First-principles data

At the r2SCAN+rVV10 level, the reaction Si-H + H2S → Si-SH + H2 of one molecule with one Si-H bond in hydrogenated amorphous SiC with 42 atomic percent hydrogen (simulated as Si40C44H60) (at one 1.49 Å bond picked for a low transition state, with the attacked Si bonded to 1 H and 3 C, and the leaving H to 1 Si, with the molecule beside it, before it reacts) (remark: the glass is a bond-switching model) shows a separation between the Si under attack and the departing H of 1.49 Å, a Si–S distance (attacked atom to the molecule's S) of 3.72 Å, a distance d(S–H) between the molecule's S and the H being transferred of 1.34 Å and a r(H···H) between the transferring and leaving atoms of 2.09 Å.
According to RPBE on r2SCAN+rVV10 geometries, an MFM capacitor at V = 0 (film: Pca21 Hf0.5Zr0.5O2 (001), both electrodes: TaN (111) with Ta termination) (8 cation planes thick, ordered alloy, rock-salt TaN strained to fit the film, abrupt single-domain model, polarization counted from cubic fluorite, with 1/2 O removed for each outermost cation at its top interface, at the top electrode) (remark: the same calculation in r2SCAN+rVV10 missed its lab check; an electrode reconstructed; includes any change in the interface's bonding) has a Φn(P away from electrode) − Φn(P toward electrode) of 0.62 eV.
According to DFT (r2SCAN), F interstitial at the perfect screw dislocation in Ge in Fd-3m (Burgers vector 1/2⟨110⟩, line along ⟨110⟩, core structure: glide set, reconstructed with a double period, one defect per 16.1 Å of line) (remark: this method missed its lab check in Si) has a defect–dislocation binding energy at EF = EV + 0.05 eV, positive for attraction of 1.00 eV and a defect–dislocation binding energy at EF = EV + 0.15 eV, positive for attraction of 0.80 eV.
At the RPBE//rev-vdW-DF2 level, the CH3CH(CH3)OH* → CH3CH(CH3)O* + H* step on the (0001) facet of Ru precovered with 1.3 hfac per nm² (1.59 nm² cell, hfac: hexafluoroacetylacetonate) (remark: the barrier may be too high, as the path starts above the reactants' lowest state; any barrier to entering the layer is left out) shows an ETS − E(gas-phase reactant) of 0.91 eV.
At the optB88-vdW//rev-vdW-DF2 level, the reaction SiH3CH3* → SiH2CH3* + H* on Co/Si-terminated CoSi(100) precovered with 1.9 (EtCp) per nm² (1.56 nm² cell) (remark: the same calculation in rev-vdW-DF2 missed its lab check on clean surfaces' barriers) shows an activation energy of the reverse reaction from the separately adsorbed products of 0.45 eV and an ETS − E(gas-phase reactant) of -0.95 eV.
At the hybrid DFT (HSE06) level, Pd on the In site (Pd(In)) in bixbyite In2O3 in Ia-3 (charge 0, spin 1/2, on the In site with 6 O at a mean 2.18 Å, about Ci symmetry) shows a combined contribution of all indium atoms to the net spin magnetisation of 0.01 electrons, a combined contribution of all oxygen atoms to the net spin magnetisation of 0.35 electrons and a combined contribution of all palladium atoms to the net spin magnetisation of 0.64 electrons.
At the HSE06 ΔSCF on r2SCAN geometries level, a defect pair of a Zn vacancy and interstitial H (V(Zn)–H(i)) in cubic SZn (charge -1, atom: S with 3 Zn at 2.26 to 2.27 Å, 2.2 Å from the defect) (remark: such values missed their lab check, which had only other elements) shows a S 2p core-level shift relative to the perfect crystal of -1.19 eV.
According to RPBE on rescaled r2SCAN geometries, an unsupported (110) film with a thickness of 0.62 nm, made of Al2Sc in Fd-3m (atomic layers: 5, termination: Al on both faces) (remark: functionals differ widely on its moments) has a largest local magnetic moment on any atom of 0.00 Bohr magnetons.
At the DFT (PBEsol) level, a 5-atom Mg cluster on bare ZrN(100) (lowest form found, unreacted with the surface) (remark: the same calculation in r2SCAN+rVV10 missed its lab check; a larger cell may hold a lower, longer shape; the program warned about an electronic state) shows an E_(N−1) + E1 − EN (adsorbed clusters and isolated adatom) of 0.59 eV.
At the PBE0-D3(BJ)//ωB97X-D3(BJ) level, an intermediate local minimum on the PES of the gas-phase insertion NbF5 + GeH2 → Nb(GeH2F)F4 (singlet, with both the reactant and the product bonds) (remark: not checked against measurements) shows a ΔH(298 K) relative to separated reactants of -92.5 kJ mol⁻¹.
At the HSE06 on r2SCAN geometries level, an O atom (bonded to 3 In and 1 Zn; 3.31 Å from the defect) at an O vacancy with one H 3.7 Å away (charge -1; as H on metal; the missing O was bonded to 1 In and 2 Zn; the metals nearest to the vacant site are Zn at 1.7 Å, In at 1.8 Å, Zn at 1.8 Å, Zn at 3.0 Å and In at 3.4 Å) in amorphous In-Zn-O with In:Zn = 2:1 (remark: such values missed their lab check; a learned potential made the glass; it may ionize in a larger cell; metals trap two of the electrons, and in HSE06 such forms are almost never as stable as charge +1) shows an oxygen-17 quadrupolar coupling C_Q of 3.34 MHz.
According to BEEF-vdW on rev-vdW-DF2 geometries, an ordered monolayer of the sulfonic acid C10H5F17O3S (R-SO3H → RSO3* + ½ H2, R = 1H,1H,2H,2H-perfluorodecyl) on bare Mo(110) surface (remark: this kind of calculation missed its lab check) has a surface coverage that minimizes the energy per molecule (out of 2.38, 2.86 and 3.58) of 3.58 molecules/nm².
According to r2SCAN+rVV10, a surface Hf atom (bonded to 6 O, and to N of the adsorbate; 3.2 Å below the adsorbate-free surface's top heavy atom) beside intact adsorbed tBuNH2 on a-HfO2 functionalized with OH at 6.7 groups/nm² (surface concentration Γ = 0.84 nm⁻²) (remark: one small patch, and a learned potential made the glass) has a Hf-O bond length (min) of 2.02 Å, a longest Hf–O bond length of 2.27 Å and a Hf–N bond length to the adsorbate of 2.44 Å.
At the DD-PBE0 on HSE06 geometries level, a defect pair of N on the O site and N on the O site (N(O)–N(O)) in MgO (charge +1, spin 1/2, about D2h symmetry, nucleus: Mg with 5 O at 2.07 to 2.12 Å and 1 N at 2.25 Å, 2.25 Å from the atom with the most spin, mean of 4 alike) (remark: this charge is never the stable one; the isotropic part lacks core polarization) shows an A_iso(²⁵Mg) of -7.83 MHz and a b(²⁵Mg) = (A∥ − a)/2 of -1.13 MHz.
At the DFT (r2SCAN) level, a defect pair of C on the As site and an As vacancy (C(As)–V(As)) in AlAs (charge 0, Cs symmetry, local vibrational mode: the 7th highest of 11 found about its light atoms, mostly of atoms other than the defect's C, in a phonon gap) (remark: its lab check passed, but had no case like this; the defect has a further local mode, which wasn't calculated) shows a harmonic wavenumber of 298 cm^-1.
According to PBEsol on HSE06 geometries, Hg on the Sn site (Hg(Sn)) in rutile O2Sn (charge -1, spin 1/2, about C2h symmetry, nucleus: Sn with 6 O at 2.05 to 2.07 Å, 6.73 Å from the atom with the most spin, mean of 2 alike) (remark: the isotropic part lacks core polarization) has an isotropic ¹¹⁹Sn hyperfine coupling constant A_iso of -57.9 MHz and an axial component b of the tin-119 hyperfine tensor (A∥ = A_iso + 2b) of -3.39 MHz.
According to LAK + Landauer transport, Ag at the Σ9 (221)[1-10] symmetric tilt grain boundary in fcc Rh (substituting for Rh, 4.62 solute atoms per nm²) (remark: the same calculation in r2SCAN missed its lab check on pure metals' clean boundaries; may not be converged) has a solute-induced increase in specific grain boundary resistance of 0.154 fΩ m², an ASR (area-specific resistance) of 0.551 fΩ m², a 1 − T̄ (T̄ = mean electron transmission probability) of 55.6 % and a Landauer–Büttiker conductance per unit area of 1.010 ×10¹⁵ S/m².
At the harmonic transition-state theory on rev-vdW-DF2 level, CH3F_ads → CH3_ads + F_ads on aluminum-terminated Ni2Al3(10-11) (remark: this method missed its lab check on barriers; a structure isn't fully relaxed) shows a log10 of the forward rate constant in s⁻¹ at 200 °C of 10.7, a log10 of the forward rate constant in s⁻¹ at 300 °C of 11.2, a log10 of the forward rate constant in s⁻¹ at 400 °C of 11.5, a log10 of the site-normalized backward rate constant in s⁻¹ at unit coverages, 300 °C of -15.4 and a log10 of the reactive sticking coefficient at 300 °C of -0.7.
At the hybrid DFT (HSE06) level, Re on Li's site in ferroelectric LiNbO3 in R3c shows a shortest Re–O bond length, q = +3 of 2.02 Å, an off-center displacement of Re (charge state +3) of 0.18 Å, a shortest Re–O bond length, q = +2 of 2.04 Å, an off-center displacement of Re (charge state +2) of 0.37 Å, a shortest Re–O bond length, q = 0 of 2.09 Å and an off-center displacement of Re (charge state 0) of 0.43 Å.
At the r2SCAN on HSE06 geometries level, N on C's site next to Sn on C's site in C in Fd-3m (charge 0, spin 1/2, about Cs symmetry, nucleus: C with 4 C at 1.53 to 1.54 Å, 3.72 Å from the atom with the most spin, mean of 2 alike) (remark: in a test radical the isotropic part was over 25% off the all-electron value) shows an isotropic ¹³C hyperfine coupling constant of 14.9 MHz and a ¹³C anisotropic hyperfine parameter b (A∥ = a + 2b) of 1.33 MHz.
At the hybrid DFT (HSE06) level, P on Si's site next to interstitial H in alpha-quartz SiO2 in P3221 (net spin 1 μB at charge +1 and 0 μB at charge 0, in a metastable form at charge +1) (remark: one charge is never the lowest (negative U); other motions may carry the capture; the carrier changes its orbital on the way; one vibration describes it poorly; such barriers missed their lab check, and real ones can be far lower) shows an electron capture barrier from Marcus theory (initial charge state +1) of 0.32 eV.
At the rev-vdW-DF2 level, the reaction Ni(CH2CHCH2)(Cp)* → Ni(Cp)* + CH2CHCH2* on Ni/Si-terminated NiSi(010) (axes b < a < c) (remark: this method missed its lab check) shows a reaction barrier measured from the adsorbed reactant of 0.01 eV and an ETS − E(gas-phase reactant) of -2.66 eV.
According to PBEsol on HSE06 geometries, Pd on the Si site (Pd(Si)) in 4H-CSi (4H polytype, charge -2, spin 1, on the hexagonal site of Si, about C3v symmetry, nucleus: C with 3 Si at 1.80 Å and 1 Pd at 2.14 Å, 2.14 Å from the atom with the most spin) (remark: the ground state is unsure) has an isotropic ¹³C hyperfine coupling constant of -2.91 MHz, a ¹³C anisotropic hyperfine parameter b (A∥ = a + 2b) of -0.33 MHz and a spin-up minus spin-down electron count in the atom's Voronoi cell of 0.036 electrons.
At the RPBE ΔSCF on r2SCAN+rVV10 geometries level, a surface Pt atom (bonded to 9 Pt, and to C of the adsorbate; 1.0 Å below the adsorbate-free surface's top heavy atom; one of 2 alike) beside the adsorbed product of the step Pt(MeCp)Me3 → C9H15Pt* + H* (Pt(MeCp)Me3 dissociates at a C-H bond of the ring's methyl) on Pt(111)-(2×2) with 0.25 ML of O in fcc sites (surface concentration Γ = 0.94 nm⁻²) (remark: its lab check passed, but had no case like this; the program warned about the relaxation's electronic state; the product may have lower forms) shows a Pt 4f7/2 binding energy (referenced to the Fermi level, calibrated to one measured line) of 71.16 eV and a ΔEB(Pt 4f7/2) relative to the substrate line of 0.10 eV.